Task: estimate the hybrid DFT (HSE06) result for the In–Ti complex (In$_{Hf}$–Ti$_{Hf}$) in monoclinic HfO$_2$ (charge 0, spin 1/2, about C1 symmetry, nucleus: Hf with 7 O at 2.03 to 2.24 Å, 3.94 Å from the atom with the most spin) (remark: hardly checked against measurements for such a metal; a lower, rearranged state exists; the isotropic part lacks core polarization).
Answer: Hf-177 isotropic HFCC -1.95 MHz and axial part (A∥ − A$_{iso}$)/2 of the ¹⁷⁷Hf hyperfine tensor -0.04 MHz